First-principles data

We ran RPBE on an ordered alloy with Ti on 1 of 16 Ge sites in Ge (Fd-3m) (neutral Ge15Ti cell of symmetry F-43m, in tension along [111], other stresses relaxed) (remark: not checked against measurements; earlier instabilities weren't tested) and found that its ideal tensile strength (ITS, first local maximum in true stress) is 9.94 GPa, its engineering strain corresponding to the ideal tensile strength is 19.1 % and its relative change in ideal tensile strength (ITS) compared with the undoped material is -8.8 %.
When ordered As-for-Si substitution (1 per 16 Si sites) in Si (Fd3̄m, #227) (neutral Si₁₅As supercell, space group F4̄3m, uniaxial tension along [111], all other stress components relaxed) is calculated with HSE06 on r2SCAN geometries (remark: not checked against measurements; earlier instabilities weren't tested), the ideal tensile strength estimated at the r2SCAN peak strain is 18.4 GPa.
When ordered Si-for-N substitution (1 per 8 N sites) in AlN (P6₃mc, #186) (wurtzite, charge-neutral Al₈N₇Si supercell, space group P3m1, uniaxial tension along [0001], other stress components relaxed) is calculated with PBEsol (remark: not checked against measurements; earlier instabilities weren't tested), the ideal tensile strength (ITS, first local maximum in true stress) is 24.9 GPa, the engineering strain corresponding to the ideal tensile strength is 11.2 % and the relative change in ideal tensile strength (ITS) compared with the undoped material is -39.3 %.
When W (Im3̄m, #229) ([111] tensile deformation with full transverse and shear relaxation) is calculated with PBEsol (remark: the same calculation in r2SCAN missed its lab check), the ideal tensile strength (ITS, first local maximum in true stress) is 41.4 GPa.
When GaAs (F4̄3m, #216) (stretched along [111] with all other stress components relaxed to a constant 4 GPa hydrostatic pressure, stress and strain in excess of their hydrostatic values) is calculated with PBEsol (remark: not checked against measurements), the ideal tensile strength (ITS, first local maximum in true stress) is 17.6 GPa and the engineering strain corresponding to the ideal tensile strength is 20 %.
When InP (F-43m) (under a constant hydrostatic tension of 2 GPa, in tension along [100], other stresses relaxed, stress and strain counted from the hydrostatic state) is calculated with PBEsol (remark: not checked against measurements), the ideal tensile strength (ITS, first local maximum in true stress) is 16.8 GPa and the engineering strain corresponding to the ideal tensile strength is 32.5 %.
When TiN (Fm3̄m, #225) ([111] tensile deformation with full transverse and shear relaxation) is calculated with PBEsol (remark: the same calculation in r2SCAN missed its lab check; in r2SCAN an instability sets in before the peak), the ideal tensile strength (ITS, first local maximum in true stress) is 109.6 GPa.
We ran r2SCAN on NiAl (Pm-3m) (in tension along [111], other stresses relaxed) (remark: this method missed its lab check; in r2SCAN an instability sets in before the peak) and found that its ideal tensile strength (ITS, first local maximum in true stress) is 25.9 GPa and its ideal strength to Young's modulus ratio is 0.081.